r2SCAN meta-GGA predicts that V2P2O7 [C2/m] has a formation energy of -2.40 eV per atom. PBE+U predicts that the cesium iron oxide CsFeO2 [Cc] has a formation energy of -1.75 eV per atom. r²SCAN+rVV10 gives the Rb-Tl-In compound Rb4Tl3In3 [Imm2] a formation energy of -0.21 eV per atom. HSEsol predicts that zinc-blende ZnSe [F-43m] has a formation energy of -0.86 eV per atom. Measurements on ZnSe (F-43m) find a formation enthalpy of -38 kcal/mol (298 K). r2SCAN meta-GGA gives the copper iridium sulfide CuIrS4 [P21/c] a formation energy of -0.34 eV per atom. r²SCAN+U predicts that the manganese oxide MnO [P63/mmc] has a formation energy of -1.93 eV per atom. In experiments on MnO (cubic, Fm-3m), the formation enthalpy is -385 kJ/mol (298 K). r2SCAN meta-GGA gives the cesium sodium chromium iodide Cs2NaCrI6 [P-3m1] a formation energy of -1.28 eV per atom. r²SCAN+rVV10 predicts that PuOF2 [Cmc21] has a formation energy of -3.77 eV per atom.